Crystal, System, Method, Remark, net per-cycle Mo growth at 400 °C [atoms/nm²], net per-cycle Si growth at 400 °C [atoms/nm²]
"MoSi2 thermal ALD using MoOCl4 as the first precursor and Si2H6 as the second, on the Mo/Si-terminated tetragonal MoSi2(110) substrate", "doses: 10 Pa for 2 s then 100 Pa for 10 s, with 5 s purges", a mean-field microkinetic model on r2SCAN+rVV10//rev-vdW-DF2 (worse than guessing on published processes), "this model missed its lab check; some by-products' volatility is assumed; no growth of MoSi2, with solid SiO2 favoured; that may be false, as this functional puts deposition too far uphill", 0.00, 0.00
"thermal ALD of Mo5Si3 on Si-terminated Mo5Si3(110) using MoOCl4, SiCl4 and H2 in sequence", "doses: 10 Pa for 2 s then 100 Pa for 10 s then 100 Pa for 10 s, with 5 s purges", a mean-field microkinetic model on r2SCAN+rVV10//rev-vdW-DF2 (worse than guessing on published processes), "this model missed its lab check; saturation is unsure, as dense layers rebuild the surface; no growth of Mo5Si3, with solid SiO2 favoured; that may be false, as this functional puts deposition too far uphill", 0.00, 0.00